rutile TiO2, substitutional Tc impurity at the Ti site (TcTi), charge -1, spin 1, about D2h symmetry, nucleus: O with 3 Ti at 1.93 to 1.99 Å, 5.39 Å from the atom with the most spin, mean of 4 alike by HSE → isotropic hyperfine parameter a for ¹⁷O -0.25 MHz, ¹⁷O anisotropic HFCC A_aniso (A∥ = A_iso + 2A_aniso) -0.17 MHz, integrated spin magnetization in the atom's Voronoi volume 0.002 electrons, site-projected net spin of p character (PAW sphere) 0.001 electrons
monoclinic ZrO2, substitutional La impurity at the Zr site neighboring a substitutional Nb impurity at the Zr site (LaZr–NbZr), charge -1, spin 1/2, about C1 symmetry, nucleus: O with 1 Nb at 2.04 Å and 2 Zr at 2.10 to 2.14 Å, 2.04 Å from the atom with the most spin by r²SCAN on HSE06 geometries (remark: in a test radical the isotropic part was over 25% off the all-electron value) → isotropic hyperfine parameter a for ¹⁷O -0.42 MHz, ¹⁷O anisotropic HFCC A_aniso (A∥ = A_iso + 2A_aniso) -3.35 MHz
HfZrO4 in No. 7, substitutional C impurity at the O site neighboring a substitutional Y impurity at the Zr site (CO–YZr), polar orthorhombic phase, Hf and Zr in alternate (001) planes, charge 0, spin 1/2, on the O site with 2 Hf and 1 Zr at a mean 2.11 Å, about C1 symmetry, nucleus: O with 1 Zr at 2.00 Å, 1 Hf at 2.05 Å and 1 Y at 2.28 Å, 2.81 Å from the atom with the most spin by DD-PBE0 on HSE06 geometries (remark: this charge is never the stable one) → isotropic hyperfine parameter a for ¹⁷O -6.39 MHz, ¹⁷O anisotropic HFCC A_aniso (A∥ = A_iso + 2A_aniso) -2.53 MHz, ¹⁷O quadrupole coupling constant -1.16 MHz, integrated spin magnetization in the atom's Voronoi volume 0.019 electrons
θ-Al2O3 in No. 12, vacancy on the Al sublattice neighboring the H interstitial (V_Al–H_i), charge +1, spin 3/2, on the Al site with 4 O at a mean 1.77 Å, about Cs symmetry, nucleus: O with 3 Al at 1.80 to 1.94 Å, 4.76 Å from the atom with the most spin, mean of 2 alike by PBEsol on HSE06 geometries → isotropic hyperfine parameter a for ¹⁷O -7.07 MHz, ¹⁷O anisotropic HFCC A_aniso (A∥ = A_iso + 2A_aniso) -20.2 MHz, ¹⁷O quadrupole coupling constant -4.31 MHz, integrated spin magnetization in the atom's Voronoi volume 0.384 electrons
ferroelectric orthorhombic HfO2, substitutional La impurity at the Hf site neighboring a substitutional Ta impurity at the Hf site (LaHf–TaHf), charge -1, spin 1/2, about C1 symmetry, nucleus: O with 2 Hf at 2.06 to 2.16 Å, 1 Ta at 2.17 Å and 1 La at 2.89 Å, 2.17 Å from the atom with the most spin by DD-PBE0 on HSE06 geometries (remark: the electron may be partly the host's own) → isotropic hyperfine parameter a for ¹⁷O 1.44 MHz, ¹⁷O anisotropic HFCC A_aniso (A∥ = A_iso + 2A_aniso) -4.21 MHz, ¹⁷O quadrupole coupling constant 1.41 MHz, integrated spin magnetization in the atom's Voronoi volume 0.048 electrons
wurtzite ZnO in No. 186, substitutional Ag impurity at the Zn site neighboring a substitutional Al impurity at the Zn site (AgZn–AlZn), charge +1, spin 1/2, about C1 symmetry, nucleus: O with 3 Zn at 1.97 to 1.99 Å and 1 Ag at 2.12 Å, 2.12 Å from the atom with the most spin by PBEsol on HSE06 geometries → isotropic hyperfine parameter a for ¹⁷O -28.1 MHz, ¹⁷O anisotropic HFCC A_aniso (A∥ = A_iso + 2A_aniso) -31.4 MHz, ¹⁷O quadrupole coupling constant -3.06 MHz, integrated spin magnetization in the atom's Voronoi volume 0.198 electrons
α-quartz GeO2 in P3121, interstitial H next to interstitial H, charge +1, spin 1/2, about C1 symmetry, nucleus: O with 1 H at 0.98 Å and 2 Ge at 1.80 to 2.19 Å, 2.19 Å from the atom with the most spin by PBEsol on HSE06 geometries (remark: this charge is never the stable one) → isotropic hyperfine parameter a for ¹⁷O -202 MHz, ¹⁷O anisotropic HFCC A_aniso (A∥ = A_iso + 2A_aniso) -16.2 MHz, ¹⁷O quadrupole coupling constant 7.12 MHz, integrated spin magnetization in the atom's Voronoi volume 0.121 electrons
hexagonal La2O3, substitutional Si impurity at the La site neighboring a vacancy on the O sublattice (SiLa–VO), charge 0, spin 1/2, on the O site with 4 La at a mean 2.39 Å, about Cs symmetry, nucleus: O with 1 Si at 1.71 Å and 3 La at 2.57 to 2.68 Å, 4.36 Å from the atom with the most spin, mean of 2 alike by DD-PBE0 on HSE06 geometries (remark: this charge is never the stable one) → isotropic hyperfine parameter a for ¹⁷O -4.55 MHz, ¹⁷O anisotropic HFCC A_aniso (A∥ = A_iso + 2A_aniso) -0.46 MHz, ¹⁷O quadrupole coupling constant -2.95 MHz, integrated spin magnetization in the atom's Voronoi volume 0.004 electrons
beta-Ga2O3, substitutional Al impurity at the Ga site neighboring a substitutional Ca impurity at the Ga site (AlGa–CaGa), charge 0, spin 1/2, on the Ga site with 6 O at a mean 2.00 Å and the Ga site with 6 O at a mean 2.00 Å, about C1 symmetry, nucleus: O with 3 Ga at 1.84 to 1.96 Å, 2.89 Å from the atom with the most spin by HSE → isotropic hyperfine parameter a for ¹⁷O -7.50 MHz, ¹⁷O anisotropic HFCC A_aniso (A∥ = A_iso + 2A_aniso) -6.91 MHz, ¹⁷O quadrupole coupling constant 4.54 MHz, η 0.44, integrated spin magnetization in the atom's Voronoi volume 0.037 electrons, l = 0 projected spin population in the atom's PAW sphere 0.001 electrons
B1 MgO, substitutional Li impurity at the Mg site (LiMg), charge +1, spin 1, about Cs symmetry, nucleus: O with 5 Mg at 2.07 to 2.11 Å and 1 Li at 2.09 Å, 2.97 Å from the atom with the most spin by HSE (remark: HSE06, which gave the structure, may spread the hole too far) → isotropic hyperfine parameter a for ¹⁷O -4.20 MHz, ¹⁷O anisotropic HFCC A_aniso (A∥ = A_iso + 2A_aniso) -6.60 MHz, ¹⁷O quadrupole coupling constant -1.43 MHz, η 0.28, integrated spin magnetization in the atom's Voronoi volume 0.095 electrons, l = 0 projected spin population in the atom's PAW sphere 0.002 electrons
alpha-quartz SiO2 in P3221, N on O's site next to interstitial Na, charge -1, spin 1/2, about C1 symmetry, nucleus: O with 2 Si at 1.63 Å, 4.08 Å from the atom with the most spin by DD-PBE0 on HSE06 geometries (remark: this charge is never the stable one) → isotropic hyperfine parameter a for ¹⁷O -9.66 MHz, ¹⁷O anisotropic HFCC A_aniso (A∥ = A_iso + 2A_aniso) -0.81 MHz, ¹⁷O quadrupole coupling constant -5.50 MHz, integrated spin magnetization in the atom's Voronoi volume 0.018 electrons
rutile SnO2 in P42/mnm, Os on Sn's site, charge +3, spin 1/2, about D2h symmetry, nucleus: O with 1 Os at 1.89 Å and 2 Sn at 2.18 to 2.23 Å, 1.89 Å from the atom with the most spin, mean of 4 alike by r²SCAN on HSE06 geometries (remark: in a test radical the isotropic part was over 25% off the all-electron value) → isotropic hyperfine parameter a for ¹⁷O -9.28 MHz, ¹⁷O anisotropic HFCC A_aniso (A∥ = A_iso + 2A_aniso) -8.83 MHz